Bi<sub>2</sub>TbO<sub>4</sub>Br (P4/mmm) by HSE06 hybrid DFT → ion-clamped dielectric constant 5.14, RI 2.27, birefringence Δn 0.161, R (below E<sub>g</sub>) 0.150, optical polarizability 19.4 Å³ per formula unit
Lu<sub>2</sub>GeO<sub>5</sub> (C2/c) by HSE06 hybrid DFT → ion-clamped dielectric constant 3.35, RI 1.83, birefringence Δn 0.026, R (below E<sub>g</sub>) 0.086, optical polarizability 11.3 Å³ per formula unit
PtS<sub>2</sub> (R-3m) by r²SCAN and r²SCAN+rVV10 → ion-clamped dielectric constant 9.45, lattice contribution to the permittivity ε<sub>latt</sub> 0.78, RI 3.07, birefringence Δn 1.464, R (below E<sub>g</sub>) 0.259, optical polarizability 11.7 Å³ per formula unit
Dy<sub>3</sub>WO<sub>9</sub>B (P6<sub>3</sub>) by r2SCAN meta-GGA → ion-clamped dielectric constant 4.12, lattice contribution to the permittivity ε<sub>latt</sub> 10.7, RI 2.03, birefringence Δn 0.029, R (below E<sub>g</sub>) 0.116, optical polarizability 20.0 Å³ per formula unit
CaBa<sub>2</sub>B<sub>6</sub>O<sub>12</sub> (R-3) by r2SCAN meta-GGA → ion-clamped dielectric constant 2.75, lattice contribution to the permittivity ε<sub>latt</sub> 4.45, RI 1.66, birefringence Δn 0.121, R (below E<sub>g</sub>) 0.061, optical polarizability 23.0 Å³ per formula unit
FeBaN<sub>2</sub> (Cmce) by r²SCAN and HSE06 → ion-clamped dielectric constant 9.32, lattice contribution to the permittivity ε<sub>latt</sub> 11.6, RI 3.05, birefringence Δn 0.956, R (below E<sub>g</sub>) 0.257, optical polarizability 11.1 Å³ per formula unit
Ca<sub>4</sub>Sb<sub>2</sub>S (I-42d) by r²SCAN and r²SCAN+rVV10 → ion-clamped dielectric constant 8.08, lattice contribution to the permittivity ε<sub>latt</sub> 19.0, RI 2.84, birefringence Δn 0.065, R (below E<sub>g</sub>) 0.230, optical polarizability 32.7 Å³ per formula unit
TlCu(SeO4)(OH) (P21/m) by r²SCAN and HSE06 → ion-clamped dielectric constant 3.45, lattice contribution to the permittivity ε<sub>latt</sub> 12.6, RI 1.86, birefringence Δn 0.082, R (below E<sub>g</sub>) 0.090, optical polarizability 13.3 Å³ per formula unit